DFT results

Sn6Sb2TeSe3 [P-1], Cl substituting for Se (site 2 of 2), 1 in 9 by OFR2 (remark: doubtful: it includes the strain energy of another functional's geometry) → substitution energy -0.49 eV
La$_{3}$HfBi$_{5}$ [P6$_{3}$/mcm], Ta$_\text{Hf}$, sublattice concentration 1/4 by MACE-MPA-0 (machine-learned potential) → substitution energy 1.31 eV
Mn$_{4}$PAs$_{3}$ [Pm], Fe$_\text{Mn}$ (site 2 of 4), sublattice concentration 1/16 by MACE-MPA-0 (machine-learned potential) → substitution energy 0.38 eV
TiCoNi$_{2}$ [P4/mmm], Zn$_\text{Ni}$, sublattice concentration 1/16 by r²SCAN (remark: doubtful) → substitution energy 0.49 eV
InGa$_{3}$Al$_{4}$As$_{8}$ [Cm], Se$_\text{As}$ (site 5 of 8), sublattice concentration 1/24 by r²SCAN (remark: doubtful) → substitution energy 0.67 eV
Sr3GeO5 [I4/mcm], In substituting for Ge, 1 in 4 by GGA-PBEsol → substitution energy 3.79 eV
Ga$_{3}$Al$_{5}$P$_{8}$ [Amm2], Si$_\text{Ga}$ (site 2 of 2), sublattice concentration 1/6 by r2SCAN+D3(BJ)-ATM+SOC (remark: doubtful) → substitution energy 1.52 eV
Mg$_{2}$NbIn [P4/mmm], Zn$_\text{In}$, sublattice concentration 1/8 by SG4 → substitution energy 0.31 eV
TiMnGa$_{4}$ [P4/mmm], Nb$_\text{Ti}$, sublattice concentration 1/4 by r²SCAN → substitution energy 0.77 eV
InAl2P2As [P63mc], Si substituting for As, 1 in 8 by r²SCAN → substitution energy 1.65 eV
InGaS$_{2}$ [I4/mcm], Si$_\text{Ga}$, sublattice concentration 1/8 by HSE06 → substitution energy 0.43 eV
Sc$_{2}$C [P-3m1], N$_\text{C}$, sublattice concentration 1/9 by HSE06 → substitution energy -2.34 eV
Sr$_{2}$PdZnAl$_{6}$ [R-3], Pb$_\text{Al}$, sublattice concentration 1/24 by AM05 (remark: doubtful: it includes the strain energy of another functional's geometry) → substitution energy 0.84 eV
tetragonal BaO$_{2}$, Hf$_\text{Ba}$, sublattice concentration 1/16 by PET-OMat-S (machine-learned potential) (remark: doubtful: the cells may differ in a second way, such as a distortion that only some of them made, so their differences needn't come from the stated change) → substitution energy -1.77 eV
Zn2Sn2As3Sb [C2], Hg substituting for Zn, 1 in 8 by PET-OMat-S+D3(BJ) (machine-learned potential) → substitution energy 0.69 eV
SiS$_{2}$ [P2$_{1}$/c], Bi$_\text{Si}$, sublattice concentration 1/12 by SevenNet-0+D3(BJ) (machine-learned potential) → substitution energy 2.05 eV
ZrTi$_{2}$Sn$_{2}$S$_{10}$ [P3m1], Br$_\text{S}$ (site 6 of 10), sublattice concentration 1/30 by MACE-MPA-0+D3(BJ) (machine-learned potential) → substitution energy 0.04 eV
D022 VAl$_{3}$, Co$_\text{V}$, sublattice concentration 1/9 by AM05 (remark: doubtful: it includes the strain energy of another functional's geometry) → substitution energy 0.72 eV
KNaTa$_{2}$O$_{6}$ [Fm-3m], Sr$_\text{K}$, sublattice concentration 1/4 by r²SCAN (remark: doubtful) → substitution energy -2.04 eV
Y$_{3}$NiAlS$_{7}$ [P6$_{3}$], P$_\text{S}$ (site 3 of 3), sublattice concentration 1/14 by PET-OMat-S (machine-learned potential) → substitution energy 1.51 eV
ZrTi2SnS8 [P2/m], Nb substituting for Sn, 1 in 4 by rVV10 → substitution energy -2.39 eV
Sc$_{3}$Pt$_{7}$Si$_{4}$ [P-1], Zr$_\text{Sc}$ (16-fold site), sublattice concentration 1/6 by r2SCAN+rVV10+SOC (remark: doubtful: it includes the strain energy of another functional's geometry) → substitution energy 0.43 eV
Ru$_{3}$Ir [P6$_{3}$/mmc], Ni$_\text{Ru}$, sublattice concentration 1/18 by GGA-PBEsol → substitution energy 0.46 eV
Hf6ZrN7 [C2/m], O substituting for N (site 3 of 4), 1 in 21 by r²SCAN → substitution energy -0.96 eV
Nb$_{2}$Ga$_{3}$Al$_{3}$ [P-4m2], Zr$_\text{Nb}$, sublattice concentration 1/8 by HSE06 (remark: doubtful: it includes the strain energy of another functional's geometry) → substitution energy -0.16 eV
BaAl [R-3m], Tl substituting for Al, 1 in 14 by GGA-PBEsol → substitution energy -0.12 eV
B2 PdAl [Pm-3m], Nb substituting for Al, 1 in 16 by HSE06 (remark: doubtful) → substitution energy 2.55 eV
NaAgIn2Te4 [I-42m], Cd substituting for In, 1 in 8 by PET-MAD-S 1.6+D3(BJ) (machine-learned potential) → substitution energy 0.47 eV
In$_{2}$NP [P3m1], As$_\text{N}$ (site 1 of 3), sublattice concentration 1/9 by TM (remark: doubtful: it includes the strain energy of another functional's geometry) → substitution energy -0.82 eV
Zr5Te6 [P-3m1], Sn substituting for Zr (site 4 of 4), 1 in 15 by r²SCAN → substitution energy 2.71 eV
WMo$_{3}$P$_{6}$As$_{2}$ [Cm], O$_\text{P}$ (site 2 of 6), sublattice concentration 1/18 by HSE06 → substitution energy 1.08 eV
Y$_{2}$CrFe [R3m], Ni$_\text{Cr}$, sublattice concentration 1/7 by r2SCAN+rVV10 → substitution energy -0.75 eV